Computed values

Within PBEsol, ordered HfSb0.5As0.25P0.25 (space group P-3m1) is found to have a minimum optical phonon frequency ω_min at the Γ point (imaginary modes negative) of 76.77 1/cm.

ZrNi2Si2 (space group P4/nmm) was studied in PBEsol, where its minimum optical phonon frequency ω_min at the Γ point (imaginary modes negative) equals 116.5 1/cm.

Ba3In2As4 (space group C2/m) was studied in PET-MAD-S 1.6 (machine-learned potential), where its minimum optical phonon frequency ω_min at the Γ point (imaginary modes negative) equals 47.79 1/cm.

ZrReSe4 (space group C2/m) was studied in rVV10, where its minimum optical phonon frequency ω_min at the Γ point (imaginary modes negative) equals -47.67 1/cm.

Within PBEsol, Mn5Co2 (space group C2/c) is found to have a minimum optical phonon frequency ω_min at the Γ point (imaginary modes negative) of 153.3 1/cm.

Within PET-OMat-S (machine-learned potential), Ti4RuCoCu2 (space group P4mm) is found to have a minimum optical phonon frequency ω_min at the Γ point (imaginary modes negative) of 81.11 1/cm.

Within Stillinger-Weber (force field), ordered ZnS0.2Se0.4Te0.4 (space group I-4m2) is found to have a minimum optical phonon frequency ω_min at the Γ point (imaginary modes negative) of 55.26 1/cm.

Within PBEsol, Ru3CuAl8 (space group Immm) is found to have a minimum optical phonon frequency ω_min at the Γ point (imaginary modes negative) of 68.83 1/cm.